First-principles data

With PBEsol ΔSCF on HSE06 geometries, we obtain for a Si atom (bonded to 4 O at 1.58 to 1.71 Å; 3.1 Å from the defect's centre; 0.4 Å into the amorphous SiO2 from the interface) at interstitial H (charge +1; 2.3 Å into the amorphous SiO2 from the interface) in a stack of bilayer of a-HfO$_2$ on top of a-SiO$_2$ (remark: atoms' shifts narrowly missed their lab check; one small model of the interface; includes a wider rearrangement of the stack; atoms move off their sites; the frozen core made Si's shifts 12% too large in test molecules) a Si 2p core-level shift relative to the same atom in the defect-free structure of 0.37 eV, an initial-state term of ΔE$_B$(Si 2p) relative to the same atom in the defect-free model of 0.38 eV and a contribution of final-state screening to the silicon 2p XPS shift compared with the same atom without the defect of -0.01 eV.